Calculations on a two-dimensional (2D) nanosheet of Te2 Zr1 (#166) (4-layer) with HSE06+D3(BJ) yield a work function of 4.9 eV. With PBEsol+SOC, we obtain for a film, in (001) orientation, of In1 Sn2 (about 7 Å thick, with silicon in place of the outermost tin) (remark: doubtful) a work function of 4.7 eV.